First-principles data

Task: estimate the HISS result for O interstitial near the m-HfO<sub>2</sub>(001)/a-SiO<sub>2</sub> interface (0.3 Å into the monoclinic HfO2 from interface 2, bonded to 2 Si at charge +2, bonded to 2 Si at charge -2, Fermi level at the VBM of monoclinic HfO2, against O2 molecules) (remark: one site in one model; the defect moves or rebonds away from this site; its depth differs with its charge; not checked against measurements).
Answer: defect formation energy E<sub>f</sub> for q = +1 -1.12 eV

Q: What does RPBE//rev-vdW-DF2 give for O atom adsorbed on Rh(111) at a P precoverage of 6.0 nm⁻² (1.01 nm² cell) (remark: the same calculation in rev-vdW-DF2 missed its lab check on clean surfaces)?
A: The formation energy with H<sub>2</sub>O(g) and H<sub>2</sub>(g) as reference states is 0.13 eV and the E<sub>ads</sub> − E<sub>ads</sub>(clean surface), positive if weaker is -0.48 eV.

Q: What does RPBE//rev-vdW-DF2 give for the CH<sub>2</sub>CHCH<sub>2</sub>/Pt(111) adsorption system (remark: the same calculation in rev-vdW-DF2 missed its lab check)?
A: The formation energy with CH<sub>4</sub>(g) and H<sub>2</sub>(g) as reference states is 2.93 eV.

Q: What does r2SCAN meta-GGA give for an In vacancy near the interface of HfO2 on In-terminated InAs(001) (1.0 Å into the InAs from interface 2, the lower cation-terminated (001) face of InAs against HfO2, at a site bonded to 2 As + 2 O, Fermi level at the VBM of InAs, against tetragonal In) (remark: one site in one model; includes a wider rearrangement of the stack; not checked against measurements)?
A: The defect formation energy E<sub>f</sub> for q = -2 is 4.11 eV and the defect formation energy E<sub>f</sub> for q = -3 is 4.45 eV.

Q: What does RPBE//rev-vdW-DF2 give for SiHI2 adsorbed on Ru/Si-terminated CsCl-type RuSi(110) precovered with 3.1 PF3 per nm² (0.97 nm² cell) (remark: the same calculation in rev-vdW-DF2 missed its lab check on clean surfaces)?
A: The formation energy relative to HI(g), SiH<sub>4</sub>(g) and H<sub>2</sub>(g) is -1.17 eV and the E<sub>ads</sub> − E<sub>ads</sub>(clean surface), positive if weaker is 0.99 eV.

Task: estimate the HSE06 hybrid DFT result for the F dopant at the O site of amorphous In-Zn-O with cation ratio In:Zn = 1:3 (at an O site originally bonded to Zn at 1.95 Å, Zn at 1.99 Å, Zn at 2.04 Å, In at 2.08 Å, Fermi level at the conduction band minimum, against ½F2 and ½O2) (remark: a learned potential made the glass; not checked against measurements; one site in one model; may include the glass's own relaxation; includes a lasting rearrangement of the glass).
Answer: E^f (q = +1) -1.62 eV

Task: estimate the HISS result for an O vacancy near the interface of amorphous Al<sub>2</sub>O<sub>3</sub> on monolayer WSe<sub>2</sub> (4.9 Å into the amorphous Al2O3 from interface 2, at a site bonded to 3 Al, Fermi level at the VBM of monolayer WSe2, against O2 molecules) (remark: one site in one model; not checked against measurements).
Answer: defect formation energy E<sub>f</sub> for q = +1 5.29 eV and defect formation energy E<sub>f</sub> for q = 0 6.09 eV

Q: What does HSE06 hybrid DFT give for Cl interstitial near the amorphous HfO<sub>2</sub>/amorphous InGaZn<sub>4</sub>O<sub>7</sub> interface (3.2 Å into the amorphous InGaZn4O7 from interface 2, bonded to 3 Hf + 1 In + 1 Zn at charge +3, bonded to 2 Zn at charge -1, Fermi level at the VBM of amorphous InGaZn4O7, against Cl2 molecules) (remark: one site in one model; not converged with the cell's size; not checked against measurements)?
A: The defect formation energy E<sub>f</sub> for q = +1 is 0.27 eV.

Q: What does HISS give for interstitial O in the HfO<sub>2</sub>/Si(001) interface region (7.1 Å into the amorphous HfO2 from interface 2, the lower (001) face of Si against HfO2, bonded to 2 Hf + 1 O at charge 0, bonded to 3 Hf at charge -2, Fermi level at the VBM of Si, against O2 molecules) (remark: one site in one model; not checked against measurements)?
A: The defect formation energy E<sub>f</sub> for q = 0 is 1.10 eV.

Q: What does r2SCAN meta-GGA give for interstitial H near the interface of Al2O3 on In-terminated InP(001) (4.4 Å into the amorphous Al2O3 from interface 1, the upper cation-terminated (001) face of InP against Al2O3, bonded to 1 O at charge +1, bonded to 2 Al at charge -1, Fermi level at the VBM of InP, against H2 molecules) (remark: one site in one model; its depth differs with its charge; not checked against measurements)?
A: The defect formation energy E<sub>f</sub> for q = +1 is -1.74 eV.

Task: estimate the HSE06 hybrid DFT result for N on Si's site near the interface of pseudomorphic Si0.75Ge0.25 on Si(001) (0.3 Å into the Si0.75Ge0.25 from interface 1, at a site bonded to 1 Ge + 3 Si, Fermi level at the VBM of Si0.75Ge0.25, against N2 molecules and Si) (remark: one site in one model; not checked against measurements).
Answer: defect formation energy E<sub>f</sub> for q = +1 1.47 eV, defect formation energy E<sub>f</sub> for q = 0 1.51 eV and defect formation energy E<sub>f</sub> for q = -1 2.09 eV

Q: What does RPBE//rev-vdW-DF2 give for CNH* on Al/Ru-terminated RuAl(110) (remark: the same calculation in rev-vdW-DF2 missed its lab check)?
A: The formation energy relative to CH<sub>4</sub>(g), NH<sub>3</sub>(g) and H<sub>2</sub>(g) is 1.91 eV.

Q: What does r2SCAN+rVV10//rev-vdW-DF2 give for N(ads) on Ir(211) with an existing CHC coverage of 3.7 nm⁻² (1.09 nm² cell) (remark: the same calculation in rev-vdW-DF2 missed its lab check on clean surfaces; the search may have missed a lower arrangement of the layer)?
A: The formation energy with NH<sub>3</sub>(g) and H<sub>2</sub>(g) as reference states is 1.01 eV and the E<sub>ads</sub> − E<sub>ads</sub>(clean surface), positive if weaker is 0.78 eV.

Task: estimate the HSE06 hybrid DFT result for O interstitial near the amorphous Al<sub>2</sub>O<sub>3</sub>/amorphous In<sub>3</sub>GaZn<sub>2</sub>O<sub>8</sub> interface (2.6 Å into the amorphous In3GaZn2O8 from interface 2, bonded to 1 O + 1 Zn at charge +1, bonded to 1 Ga + 1 In + 1 Zn at charge -2, Fermi level at the VBM of amorphous In3GaZn2O8, against O2 molecules) (remark: one site in one model; its depth differs with its charge; not checked against measurements).
Answer: defect formation energy E<sub>f</sub> for q = -1 2.34 eV and defect formation energy E<sub>f</sub> for q = -2 3.57 eV

Task: estimate the HISS result for N_O near the a-HfO<sub>2</sub>/a-InGa<sub>3</sub>Zn<sub>2</sub>O<sub>8</sub> interface (2.3 Å into the amorphous InGa3Zn2O8 from interface 1, at a site bonded to 2 Ga + 1 In, Fermi level at the VBM of amorphous InGa3Zn2O8, against N2 molecules and O2 molecules) (remark: one site in one model; includes a wider rearrangement of the stack; not converged with the cell's size; not checked against measurements).
Answer: defect formation energy E<sub>f</sub> for q = +3 -4.14 eV, defect formation energy E<sub>f</sub> for q = +2 -1.22 eV, defect formation energy E<sub>f</sub> for q = +1 1.45 eV and defect formation energy E<sub>f</sub> for q = -1 7.62 eV

Task: estimate the r2SCAN meta-GGA result for interstitial Si near the interface of Si4O5N2 on Si(001) (0.3 Å into the amorphous Si4O5N2 from interface 1, bonded to 1 N + 3 Si at charge +2, bonded to 1 O + 2 Si at charge -2, Fermi level at the VBM of Si, against Si) (remark: one site in one model; includes a wider rearrangement of the stack; a charge may be bound only by the small cell; not checked against measurements).
Answer: defect formation energy E<sub>f</sub> for q = -1 2.94 eV

Task: estimate the HSE06 hybrid DFT result for GeO<sub>2</sub>/Ge(110) interface with a nearby oxygen vacancy (5.2 Å into the amorphous GeO2 from interface 1, at a site bonded to 2 Ge, Fermi level at the VBM of Ge, against O2 molecules) (remark: one site in one model; a charge may be bound only by the small cell; not checked against measurements).
Answer: defect formation energy E<sub>f</sub> for q = -2 4.86 eV

Q: What does HSE06 hybrid DFT give for phosphorus vacancy near the heterointerface of pseudomorphic In<sub>0.5</sub>Ga<sub>0.5</sub>P grown on GaAs(001) (0.7 Å into the In0.5Ga0.5P from interface 1, at a site bonded to 3 Ga + 1 In, Fermi level at the VBM of GaAs, against black P) (remark: one site in one model; includes a wider rearrangement of the stack; not converged with the cell's size; not checked against measurements)?
A: The defect formation energy E<sub>f</sub> for q = -3 is 6.40 eV.

Task: estimate the HISS result for O interstitial near the amorphous Al<sub>2</sub>O<sub>3</sub>/amorphous SiO<sub>2</sub> interface (5.5 Å into the amorphous Al2O3 from interface 2, bonded to 1 O at charge +2, bonded to 2 Al at charge -2, Fermi level at the VBM of amorphous Al2O3, against O2 molecules) (remark: one site in one model; includes a wider rearrangement of the stack; not converged with the cell's size; not checked against measurements).
Answer: defect formation energy E<sub>f</sub> for q = +1 -2.00 eV and defect formation energy E<sub>f</sub> for q = 0 0.23 eV

Q: What does optB88-vdW//rev-vdW-DF2 give for Ni(CO) adsorbed on Ni-terminated δ-Ni2Si(100) (axes b < a < c) precovered with 5.7 CO per nm² (1.05 nm² cell) (remark: the same calculation in rev-vdW-DF2 missed its lab check on clean surfaces)?
A: The energy of formation from Ni(s), CH<sub>4</sub>(g), H<sub>2</sub>O(g) and H<sub>2</sub>(g) is 0.95 eV and the E<sub>ads</sub> − E<sub>ads</sub>(clean surface), positive if weaker is 0.12 eV.

Q: What does optB88-vdW//rev-vdW-DF2 give for CH<sub>2</sub>CH<sub>2</sub>OH on CO-precovered Ru(0001) (9.8 CO/nm²) (1.02 nm² cell) (remark: the same calculation in rev-vdW-DF2 missed its lab check on clean surfaces)?
A: The formation energy relative to CH<sub>4</sub>(g), H<sub>2</sub>O(g) and H<sub>2</sub>(g) is 1.14 eV and the E<sub>ads</sub> − E<sub>ads</sub>(clean surface), positive if weaker is -0.08 eV.

Task: estimate the r2SCAN meta-GGA result for interstitial O near the interface of amorphous HfO2 on amorphous Al2O3 (4.4 Å into the amorphous HfO2 from interface 2, bonded to 1 Hf + 2 O at charge +2, bonded to 3 Hf at charge -2, Fermi level at the VBM of amorphous HfO2, against O2 molecules) (remark: one site in one model; not converged with the cell's size; not checked against measurements).
Answer: defect formation energy E<sub>f</sub> for q = -1 1.52 eV and defect formation energy E<sub>f</sub> for q = -2 1.57 eV

Task: estimate the HISS result for interstitial O near the interface of Al2O3 on GaN(0001) (5.4 Å into the GaN from interface 2, the N face, (000-1), of GaN against Al2O3, bonded to 4 Ga at charge +2, bonded to 2 Ga + 1 N at charge 0, Fermi level at the VBM of GaN, against O2 molecules) (remark: one site in one model; includes a wider rearrangement of the stack; the defect moves or rebonds away from this site; not checked against measurements).
Answer: defect formation energy E<sub>f</sub> for q = +2 -2.10 eV and defect formation energy E<sub>f</sub> for q = +1 -0.35 eV

Task: estimate the HISS result for a near-interface V_Si in the ZrO<sub>2</sub>/SiO<sub>2</sub>/Si(001) gate stack (7.2 Å into the Si from interface 1, the upper (001) face of Si against SiO2, at a site bonded to 4 Si, Fermi level at the VBM of Si, against Si) (remark: one site in one model; a nearby site is lower; a lower state of another sort isn't counted; not checked against measurements).
Answer: defect formation energy E<sub>f</sub> for q = +2 4.22 eV, defect formation energy E<sub>f</sub> for q = +1 4.22 eV and defect formation energy E<sub>f</sub> for q = 0 4.80 eV